- orthorhombic sodium aluminum bromide (Na<sub>2</sub>AlBr<sub>5</sub>) in #63: r2SCAN+rVV10 energy of formation -1.43 eV/atom
- orthorhombic intermetallic Sr<sub>2</sub>Pt<sub>3</sub>Au<sub>4</sub> in #69: DFT-r2SCAN energy of formation -0.64 eV/atom
- orthorhombic potassium tin selenide (K<sub>4</sub>Sn<sub>3</sub>Se<sub>8</sub>) in #68: r2SCAN+rVV10 energy of formation -0.94 eV/atom
- cubic indium protactinium fluoride (In<sub>3</sub>PaF<sub>8</sub>) in #221: DFT-r2SCAN energy of formation -2.92 eV/atom